HgZnS2 (space group P-4m2), P substituting for S, 1 in 16
functional: vdW-DF3-opt1
remark: doubtful: it includes the strain energy of another functional's geometry
substitution energy: 1.82 eV

tetragonal CaAu2Ge2 (space group I4/mmm), Ge-site Al, 1 in 10
functional: vdW-DF3-opt2
substitution energy: -0.46 eV

cubic Nb2MoRu (space group Fm-3m), Mo-site W, 1 in 8
functional: rMS-RPBEl
remark: doubtful: it includes the strain energy of another functional's geometry
substitution energy: 0.31 eV

rhombohedral YScAl2N4 (space group R3m), Y-site Pb, 1 in 4
functional: optPBE-vdW
remark: doubtful: it includes the strain energy of another functional's geometry
substitution energy: 6.07 eV